First-principles data

| formula | symmetry | system | method | result |
|---|---|---|---|---|
| Au2PdIn | P4/mmm, tetragonal | (100) facet, top layer AuIn, then AuPd and, on the other side, top layer AuPd, then AuIn | r²SCAN | averaged surface energy E_surf 1.12 J/m²; average of the principal surface stresses (mean of both faces, tension positive) 2.1 N/m |
| Ca3Ir4Ge4 | I-43m, cubic | (211) facet, top layer Ge, then 2 Ge and, on the other side, top layer CaIrGe, then 2 Ir | r²SCAN | averaged surface energy E_surf 1.34 J/m²; average of the principal surface stresses (mean of both faces, tension positive) 1.0 N/m |
| Y3Ru4Ge13 | Pm-3n, cubic | (110) facet, top layer 3 Ge, then Ru2Ge and, on the other side, top layer Y, then 2 Ge | r²SCAN | averaged surface energy E_surf 1.21 J/m²; average of the principal surface stresses (mean of both faces, tension positive) 1.0 N/m |
| CdSnSbP | Cc, monoclinic | (001) facet, top layer a half layer of SbP, then CdSn | r2SCAN+rVV10 | averaged surface energy E_surf 0.69 J/m²; average of the principal surface stresses (mean of both faces, tension positive) 1.0 N/m |
| Ca2ZrSnO6 | R3 | (0001) surface, ending in half a plane of Sn over 3 O and, on the other side, ending in half a plane of Sn over Ca | r²SCAN | averaged surface energy E_surf 2.01 J/m²; average of the principal surface stresses (mean of both faces, tension positive) -0.9 N/m |
| NdAuSn | P63mc, hexagonal | (10-12) facet, top layer Au, then Sn and 2 Nd and, on the other side, top layer Sn, then Au and 2 Nd | r²SCAN | averaged surface energy E_surf 1.00 J/m²; average of the principal surface stresses (mean of both faces, tension positive) 1.0 N/m |
| MgGa5O8 | F-43m, cubic | (111) facet, top layer Ga, then Mg and, on the other side, top layer Ga, then 3 O | r²SCAN | averaged surface energy E_surf 0.32 J/m²; average of the principal surface stresses (mean of both faces, tension positive) 1.9 N/m |
| CoMnO3 | R-3, rhombohedral | (01-12) facet, top layer O, then O and Co | r2SCAN+U | averaged surface energy E_surf 1.43 J/m²; unoccupied surface-state position below the conduction band edge 0.59 eV; average of the principal surface stresses (mean of both faces, tension positive) 1.5 N/m |
| BiVSbO6 | C2/c, monoclinic | (110) facet, top layer VSb, then 4 O and, on the other side, top layer Bi2O4, then VSb | r2SCAN+U | averaged surface energy E_surf 0.75 J/m²; average of the principal surface stresses (mean of both faces, tension positive) 0.2 N/m |
| filled skutterudite YFe4P12 | - | (100) facet, top layer 4 P, then 4 Fe and, on the other side, top layer YP4, then 4 P | r²SCAN | averaged surface energy E_surf 1.42 J/m²; average of the principal surface stresses (mean of both faces, tension positive) 0.0 N/m |
| LiCaUF8 | I-4, tetragonal | (112) facet, top layer F, then F and F | r2SCAN+U | averaged surface energy E_surf 0.43 J/m²; average of the principal surface stresses (mean of both faces, tension positive) 0.3 N/m |
| Mn3FeCo4 | P4/mmm, tetragonal | (101) facet, top layer Co, then Fe and, on the other side, top layer Mn, then Co, Mn, Co and Mn | r²SCAN | averaged surface energy E_surf 2.49 J/m²; average of the principal surface stresses (mean of both faces, tension positive) 1.4 N/m |
| AgCd2GaO4 | I-42m, tetragonal | (112) facet, top layer O, then AgCd2Ga and, on the other side, top layer 2 O, then O | r²SCAN | averaged surface energy E_surf 0.95 J/m²; average of the principal surface stresses (mean of both faces, tension positive) 0.4 N/m |
| ScNi5 | P6/mmm, hexagonal | (10-11) facet, top layer a half layer of Ni, then Ni and Ni and, on the other side, top layer a half layer of Ni, then ScNi2 | r²SCAN | averaged surface energy E_surf 2.24 J/m²; average of the principal surface stresses (mean of both faces, tension positive) 1.5 N/m |
| Ta2V3Si | P63/mmc, hexagonal | (10-10) facet, top layer 2 Si, then 2 V and, on the other side, top layer 2 V, then Ta2V | r²SCAN | averaged surface energy E_surf 2.70 J/m²; average of the principal surface stresses (mean of both faces, tension positive) 2.3 N/m |
| Zr2Co2In | P4/mbm | (110) surface, ending in 2 In over Zr and, on the other side, ending in Zr over Co | r²SCAN | averaged surface energy E_surf 1.89 J/m²; average of the principal surface stresses (mean of both faces, tension positive) 1.4 N/m |